Computed values

## PbSCl in C2/m
r²SCAN+rVV10 results
mass per unit volume: 5.49 g/cm³
energy above the convex hull of competing phases: 36 meV per atom
E_coh: 3.42 eV per atom

## CsCoCrCl6 in F-43m
r²SCAN+U results
largest atomic magnetic moment: 2.85 μ_B
saturation magnetisation μ_0M_s: 0.30 T
energy change from FM to the most stable non-FM ordering: 16 meV per magnetic atom

## AuSbF8 in P-1
r²SCAN+D4 results
formation energy: -1.88 eV per atom

## sodium zinc antimonide (NaZnSb) in P4/nmm
r2SCAN results
mass per unit volume: 4.80 g/cm³
E_coh: 2.11 eV per atom
density of states at the Fermi energy: 0.08 per eV per atom